Formula & Symmetry & Case & Functional & Remark & Result \\
\hline
orthorhombic Mn$_3$Pd$_5$ & Cmmm & Mn 2p core level, reference: ferromagnetic MnP, in space group 62 & r2SCAN meta-GGA & - & binding energy below the Fermi energy 639.18 eV; XPS chemical shift 0.48 eV; initial-state component of the XPS chemical shift -0.59 eV; core-level shift due to final-state effects 1.07 eV \\
tetragonal Zr$_3$Ge & P4$_2$/n & Ge 3d core level, reference: germanium, in space group 227 & r2SCAN meta-GGA & - & binding energy below the Fermi energy 27.97 eV; XPS chemical shift -1.39 eV; initial-state component of the XPS chemical shift -1.19 eV; core-level shift due to final-state effects -0.21 eV \\
hcp magnesium & P6$_3$/mmc & Mg 2p3/2 core level & HSE06 hybrid DFT & - & binding energy below the Fermi energy 49.65 eV \\
TiAu4 & I4/m & Au 4f core level, reference: gold, in space group 225 & r2SCAN meta-GGA & - & binding energy below the Fermi energy 84.68 eV; XPS chemical shift 0.68 eV; initial-state component of the XPS chemical shift 0.71 eV; core-level shift due to final-state effects -0.03 eV \\
hexagonal La$_3$TiSb$_5$ & P6$_3$/mcm & Sb 3d core level, reference: antimony, in space group 166 & r2SCAN meta-GGA & - & binding energy below the Fermi energy 527.22 eV; XPS chemical shift -0.98 eV; initial-state component of the XPS chemical shift -1.04 eV; core-level shift due to final-state effects 0.06 eV \\
cubic Y$_2$V$_2$O$_7$ & Fd-3m & V 2p core level, reference: vanadium, in space group 229 & r2SCAN meta-GGA & - & binding energy below the Fermi energy 513.05 eV; XPS chemical shift 0.95 eV; initial-state component of the XPS chemical shift 1.89 eV; core-level shift due to final-state effects -0.94 eV \\
tetragonal TiNiPtZn & I-4m2 & Ni 2p core level, reference: NiAl, in space group 221 & r2SCAN meta-GGA & - & binding energy below the Fermi energy 852.69 eV; XPS chemical shift -0.11 eV; initial-state component of the XPS chemical shift 0.19 eV; core-level shift due to final-state effects -0.31 eV \\
D019 Co$_3$Pt & - & Pt 4f core level, reference: platinum, in space group 225 & r2SCAN meta-GGA & - & binding energy below the Fermi energy 71.73 eV; XPS chemical shift 0.66 eV; initial-state component of the XPS chemical shift 0.14 eV; core-level shift due to final-state effects 0.52 eV \\
monoclinic VMoO$_2$ & Pc & V 2p core level, reference: vanadium, in space group 229 & r2SCAN meta-GGA & - & binding energy below the Fermi energy 512.18 eV; XPS chemical shift 0.08 eV; initial-state component of the XPS chemical shift 0.59 eV; core-level shift due to final-state effects -0.51 eV \\
orthorhombic Sr$_5$In$_2$Bi$_6$ & Pbam & Sr 3d core level, reference: strontium, in space group 225 & r2SCAN meta-GGA & - & binding energy below the Fermi energy 133.46 eV; XPS chemical shift -0.74 eV; initial-state component of the XPS chemical shift -1.05 eV; core-level shift due to final-state effects 0.31 eV \\
Cr3Si-type V$_3$Pt & - & Pt 4f core level, reference: platinum, in space group 225 & r2SCAN meta-GGA & - & binding energy below the Fermi energy 72.60 eV; XPS chemical shift 1.53 eV; initial-state component of the XPS chemical shift 1.11 eV; core-level shift due to final-state effects 0.42 eV \\
rhombohedral Mg$_6$Al$_7$ & R-3m & Al 2p3/2 core level & HSE06 hybrid DFT & - & binding energy below the Fermi energy 72.55 eV \\
hexagonal Y$_5$Ge$_3$ & P6$_3$/mcm & Ge 3d core level, reference: germanium, in space group 227 & r2SCAN meta-GGA & - & binding energy below the Fermi energy 28.23 eV; XPS chemical shift -1.13 eV; initial-state component of the XPS chemical shift -0.96 eV; core-level shift due to final-state effects -0.17 eV \\
Sr2Sc2Si2O & I4/mmm & Sc 2p core level, reference: scandium, in space group 194 & r2SCAN meta-GGA & - & binding energy below the Fermi energy 399.19 eV; XPS chemical shift 0.89 eV; initial-state component of the XPS chemical shift 0.54 eV; core-level shift due to final-state effects 0.34 eV \\
Cr23C6-type Hf$_3$Ni$_{20}$B$_6$ & - & Hf 4f core level, reference: hafnium, in space group 194 & r2SCAN meta-GGA & - & binding energy below the Fermi energy 14.24 eV; XPS chemical shift 0.04 eV; initial-state component of the XPS chemical shift -0.26 eV; core-level shift due to final-state effects 0.30 eV \\
orthorhombic La$_3$NiGe$_2$ & Pnma & Ni 2p core level, reference: NiAl, in space group 221 & r2SCAN meta-GGA & - & binding energy below the Fermi energy 852.34 eV; XPS chemical shift -0.46 eV; initial-state component of the XPS chemical shift -0.34 eV; core-level shift due to final-state effects -0.11 eV \\
orthorhombic Ti$_3$RuO$_8$ & Immm & O 1s core level, reference: IrO2, in space group 136 & r2SCAN meta-GGA & - & binding energy below the Fermi energy 529.26 eV; XPS chemical shift -0.74 eV; initial-state component of the XPS chemical shift -1.24 eV; core-level shift due to final-state effects 0.50 eV \\
D022 tantalum trialuminide & I4/mmm & Al 2p3/2 core level & HSE06 hybrid DFT & - & binding energy below the Fermi energy 72.75 eV \\
theta-dinickel silicide & P6$_3$/mmc & Ni 2p core level, reference: NiAl, in space group 221 & r2SCAN meta-GGA & - & binding energy below the Fermi energy 852.78 eV; XPS chemical shift -0.02 eV; initial-state component of the XPS chemical shift 0.08 eV; core-level shift due to final-state effects -0.10 eV \\
orthorhombic La$_3$MgIr$_2$ & Ibam & Ir 4f core level, reference: iridium, in space group 225 & r2SCAN meta-GGA & - & binding energy below the Fermi energy 59.70 eV; XPS chemical shift -1.10 eV; initial-state component of the XPS chemical shift -1.47 eV; core-level shift due to final-state effects 0.38 eV \\
orthorhombic K$_2$SrIn$_7$ & Cmcm & Sr 3d core level, reference: strontium, in space group 225 & r2SCAN meta-GGA & - & binding energy below the Fermi energy 133.73 eV; XPS chemical shift -0.47 eV; initial-state component of the XPS chemical shift -0.53 eV; core-level shift due to final-state effects 0.06 eV \\
CrB-type nickel monoboride & - & B 1s core level, reference: ZrB2, in space group 191 & r2SCAN meta-GGA & - & binding energy below the Fermi energy 188.31 eV; XPS chemical shift 0.41 eV; initial-state component of the XPS chemical shift 0.73 eV; core-level shift due to final-state effects -0.32 eV \\
orthorhombic Ti$_5$Ge$_4$ & Pnma & Ti 2p core level, reference: titanium, in space group 194 & r2SCAN meta-GGA & - & binding energy below the Fermi energy 453.89 eV; XPS chemical shift 0.09 eV; initial-state component of the XPS chemical shift 0.09 eV; core-level shift due to final-state effects -0.01 eV \\
cubic Zr$_6$Pt$_7$Ga$_{16}$ & Fm-3m & Zr 3d core level, reference: zirconium, in space group 194 & r2SCAN meta-GGA & - & binding energy below the Fermi energy 179.49 eV; XPS chemical shift 0.69 eV; initial-state component of the XPS chemical shift 0.75 eV; core-level shift due to final-state effects -0.06 eV \\
D019 MoRh$_3$ & - & Rh 3d core level, reference: rhodium, in space group 225 & r2SCAN meta-GGA & - & binding energy below the Fermi energy 307.39 eV; XPS chemical shift 0.19 eV; initial-state component of the XPS chemical shift 0.12 eV; core-level shift due to final-state effects 0.07 eV \\
tetragonal CoNiSi$_4$ & P4/mmm & Ni 2p3/2 core level & HSE06 hybrid DFT & The crystal has few states at the Fermi level, so the lifted electron may raise that level in the supercell, and the energy with it. In r2SCAN such crystals' lines lay up to 0.8 eV above those with the electron taken out & binding energy below the Fermi energy 852.31 eV \\
L10 CoPt & - & Co 2p core level, reference: CoTe2, in space group 164 & r2SCAN meta-GGA & - & binding energy below the Fermi energy 778.25 eV; XPS chemical shift 0.19 eV; initial-state component of the XPS chemical shift 0.92 eV; core-level shift due to final-state effects -0.73 eV \\
antiperovskite Sc$_3$InN & - & In 3d5/2 core level & HSE06 hybrid DFT & - & binding energy below the Fermi energy 441.13 eV \\
orthorhombic Mn$_2$CoGe & Imm2 & Mn 2p core level, reference: ferromagnetic MnP, in space group 62 & r2SCAN meta-GGA & - & binding energy below the Fermi energy 638.74 eV; XPS chemical shift 0.04 eV; initial-state component of the XPS chemical shift -0.27 eV; core-level shift due to final-state effects 0.31 eV \\
hP12-tungsten diboride & - & W 4f core level, reference: tungsten, in space group 229 & r2SCAN meta-GGA & - & binding energy below the Fermi energy 31.76 eV; XPS chemical shift 0.36 eV; initial-state component of the XPS chemical shift 0.48 eV; core-level shift due to final-state effects -0.12 eV \\
IrSn4 & P3121 & Ir 4f7/2 core level & HSE06 hybrid DFT & - & binding energy below the Fermi energy 59.55 eV \\
cubic AlTa$_3$N$_4$ & Pm-3m & Ta 4f7/2 core level & HSE06 hybrid DFT & - & binding energy below the Fermi energy 23.72 eV \\